r²SCAN predicts that CaLaY4 [C2/m, no. 12] has a G of 21.6 GPa, a modulus of elasticity of 53.0 GPa, a ν of 0.23, a density ρ of 4.18 g/cm3, a bulk modulus under hydrostatic loading of 32.7 GPa and an A^U of 0.31.
r2SCAN shifted to the HSE06 gap gives ZnTa2O6 [P321, no. 150] an E_onset (direct absorption, α = 1/μm) of 4.98 eV, a calculated onset energy in excess of the band gap E_g of 0.17 eV, an E_onset (direct absorption, α = 10/μm) of 5.28 eV, an optical absorption coefficient for vertical transitions at a wavelength of 589 nm of 0.00 per μm and an ideal solar cell efficiency η (thickness L = 0.5 μm, direct absorption) of 0.0 %.
HSE gives C9H10N4O [P-1, no. 2] a calculated smallest direct band-gap energy E_g,dir of 4.56 eV and a calculated band-gap energy (incl. SOC) of 4.48 eV.
r²SCAN gives Cu2Si2As3P [C2, no. 5] a bare plasma frequency ω_pl of 3.60 eV, a Fermi-surface rms average of v_F of 4.39 ×10⁵ m/s, an interconnect figure of merit ρλ of 18.5 ×10⁻¹⁶ Ω m², a smallest intraband plasma frequency of 3.53 eV, a max. plasma freq. of 3.65 eV and a best-axis ρλ of 17.7 ×10⁻¹⁶ Ω m².
HSE predicts that C22H18N4O6 [P-1, no. 2] has a calculated band-gap energy of 2.9 eV.
r²SCAN predicts that LaMgPd2In4 [Amm2, no. 38] has a bare plasma frequency ω_pl of 3.71 eV, a Fermi-surface rms average of v_F of 5.57 ×10⁵ m/s, an interconnect figure of merit ρλ of 21.9 ×10⁻¹⁶ Ω m², a smallest intraband plasma frequency of 3.47 eV, a max. plasma freq. of 3.99 eV and a best-axis ρλ of 20.7 ×10⁻¹⁶ Ω m².
r²SCAN predicts that Sc2CuZn3 [Pmm2, no. 25] has an elastic stiffness constant C44 of 66.1 GPa, an elastic stiffness constant C55 of 43.1 GPa and an elastic stiffness constant C66 of 44.8 GPa.
r²SCAN predicts that ZrTi4Cu [P4/mmm] has a lightness in the CIE L*a*b* color space of 82, a CIELAB a* of -2, a CIE b* of 10 and a CIELAB chroma C* of 10.